| formula | space group | system | functional | remark | formation energy [eV atom⁻¹] |
|---|---|---|---|---|---|
| monoclinic Hf2S2TeSe | Cm, #8 | 1:1 superlattice | r2SCAN+rVV10 | doubtful: it includes the strain energy of another functional's geometry | -1.6 |
| PtSe2 | - | sheet | PBE+D3(BJ) | - | -0.2 |
| orthorhombic Ba3SrSb2 | Immm, #71 | - | DFT-r2SCAN | doubtful: it includes the strain energy of another functional's geometry | -1.1 |
| WMoSe4 | P-6m2 | - | PBE+D3(BJ) | - | -0.6 |
| monoclinic GeZrO4 | Pc, #7 | - | DFT-PBEsol | doubtful: it includes the strain energy of another functional's geometry | -2.6 |
| hexagonal Zr2CN | P-6m2, #187 | - | DFT-PBE | doubtful: it includes the strain energy of another functional's geometry | -1.3 |
| trigonal NbWMo2C2Si2 | P3m1, #156 | 1:1 superlattice | DFT-PBEsol | - | -0.2 |
| Pd2GeSi | Pmc21 | - | DFT-PBE | - | -0.5 |